DFT results

Q: What does PBEsol give for a two-dimensional structure of ordered Hf0.5Zr0.25Ti0.25Se2?
A: The EA is 5.28 eV.

Q: What does r²SCAN give for a monoclinic Cu2 Ge1 Hg1 S1 Se3(010) slab (Cm, #8) (film thickness 4.0 Å)?
A: The mean nearest-neighbour (NN) spacing is 2.290 Å, the extent of the slab's atomic coordinates along the surface normal is 3.962 Å and the minimum atomic pair distance r_min is 2.202 Å.

Task: estimate the optPBE-vdW result for the Ba_Sr defect in cubic Ir4 Sr1 Y1 (F-43m, #216) (substitution level 1/4).
Answer: density of states N(E) averaged over approximately EF ± 0.4 eV 0.817 states/eV per atom

Task: estimate the BEEF-vdW result for an orthorhombic Co1 H3 Lu1(100) slab (Cmcm, #63) (film thickness 7.1 Å).
Answer: ionization potential 3.66 eV

Q: What does r²SCAN give for Rh2In9 (P21/c)?
A: The density of states N(E) averaged over approximately EF ± 0.4 eV is 0.290 states/eV per atom.

Q: What does evGW@r2SCAN give for the S_Se defect (site 2 of 5) in triclinic Cd5 Se5 Te1 Zn1 (P1, #1) (substitution level 1/10)?
A: The computed maximum bandgap in the neighbourhood of the Fermi energy is 1.513 eV and the computed energy separation between the highest filled and lowest empty states is 1.513 eV.

Q: What does MACE-MPA-0 (machine-learned potential) give for monoclinic Ir2 Mn2 Ni5 (C2/m, #12)?
A: The ΔHf is -0.08 eV per atom.

Q: What does BEEF-vdW give for a sheet of CaMnCl6 (C2) (2 layers)?
A: The EA is 6.56 eV.

Q: What does HISS+SOC give for a neutral Te vacancy (site 5 of 6) in a sheet of Bi5SbSe3Te6 (30-atom cell) (remark: doubtful)?
A: The EA is 5.06 eV.

Q: What does HISS give for a rhombohedral As1 Cu1 S1 Si1(11-20) slab (R3m, #160) (film thickness 7.5 Å)?
A: The EA is 4.58 eV.

Q: What does PET-OMAD-S (machine-learned potential) give for a monoclinic Cs1 I3 Zn1(110) slab (C2/m, #12) (film thickness 8.2 Å)?
A: The surface energy is 0.06 J/m^2.

Task: estimate the PBEsol result for an orthorhombic Ga6 Mn5(001) slab (Immm, #71) (film thickness 5.9 Å).
Answer: magnetic moment 1.25 Bohr magnetons per atom

Task: estimate the HSE06 result for P substituting for As in BaInAs (Pnma) (25% P).
Answer: density of states N(E) averaged over approximately EF ± 0.4 eV 0.145 states/eV per atom

Q: What does HSE06 give for the (110) surface of Sr2P2O7 (C2/m) (17.0 Å film)?
A: The computed band gap Eg is 5.64 eV.

Task: estimate the LDA result for a cubic Br6 Rb2 Re1(111) slab (Fm-3m, #225) (film thickness 12.1 Å) (remark: not the ground state).
Answer: computed band gap Eg 0.69 eV

Q: What does PBEsol give for rhombohedral C4 Hf1 Mo1 Zr2 (R3m, #160)?
A: The density of states N(E) averaged over approximately EF ± 0.2 eV is 0.249 states/eV per atom, the isotropic shear modulus μ (Hill approximation) is 188.1 GPa, the modulus of elasticity (Hill average) is 457.5 GPa, the single-crystal elastic constant C11 is 506.9 GPa, the single-crystal elastic constant C12 is 132.0 GPa and the single-crystal elastic constant C13 is 162.6 GPa.